Computed values

Q: What does PBE0-D3(BJ)//ωB97X-D3(BJ) give for the gas-phase dissociative electron attachment e⁻ + Mg(OH)(dmap) → Mg(dmap)⁻ + OH (dmap: 1-dimethylamino-2-propoxo) (remark: not checked against measurements)?
A: The thermodynamic threshold (T = 0 K) is 4.03 eV.